Calculated properties

CoPd7Si2 in I4/mmm by LDA => largest spin moment on one atom 2.054 μB
orthorhombic Cd6Se4TeS in C222 by Stillinger-Weber (force field) => volume 28.2 Å³ per atom
MnPd8 in I4/mmm, -1% biaxial strain in the (110) plane by PBEsol => density of states within about 0.2 eV of the Fermi level 1.397 states/eV per atom, spin polarisation near the Fermi level 14.55 %, largest spin moment on one atom 3.859 μB, energy relative to the unstrained cell 1.530 meV/atom, mean in-plane stress, positive in tension -1.771 GPa
monoclinic Zn3Cd2Se3Te2 in Cm by PET-OMAD-S+D3(BJ) (machine-learned potential) => formation energy -0.43 eV per atom
trigonal Pt4SnS7Se3 in P3m1, 6 GPa by rev-vdW-DF2 => volume 17.9 Å³ per atom
cubic Mn4WHf in F-43m by SevenNet-l3i5 (machine-learned potential) => longitudinal speed of sound in a polycrystal 4.749 km/s, transverse speed of sound in a polycrystal 1.620 km/s, elastic Debye temperature 230.8 K
orthorhombic ZnSnPbTe3 in Imm2 by r2SCAN => density of states within about 0.2 eV of the Fermi level 0.113 states/eV per atom
tetragonal SrGeS2 in P4/mmm by PET-OMat-S (machine-learned potential) (remark: without LO-TO splitting) => highest zone-center phonon 267 cm⁻¹
hexagonal TaTi5 in P-62m, ε_[0001] = -2.4%, uniaxial by mTASK => density of states within about 0.2 eV of the Fermi level 1.160 states/eV per atom
monoclinic HfLi2K2Se4 in C2/m by PBEsol => bulk modulus 34 GPa
cubic Zr2La2S7 in Fd-3m by HSE06 => calculated smallest direct gap 2.293 eV
rhombohedral Pb5S2SeTe2 in R-3m by PET-MAD-S 1.6 (machine-learned potential) => volume 30.5 Å³ per atom
willemite-type Zn2GeO4, -3% [0001] uniaxial strain, lateral dimensions fixed by r2SCAN => energy relative to the unstrained cell 8.646 meV/atom, uniaxial stress, positive in tension -7.027 GPa
Ba2NbMoO6 in Fm-3m, at 10 GPa by PBEsol (remark: not the ground state) => magnetic moment 0.02 μB per atom
Sb4S3Se3, 2D sheet, under an in-plane biaxial strain of +2% by HSE06@PBE (remark: doubtful) => electron affinity 4.45 eV
antifluorite ReK2Cl6 in Fm-3m by GW (G₀W₀@r2SCAN) (remark: not the ground state) => calculated band gap 3.78 eV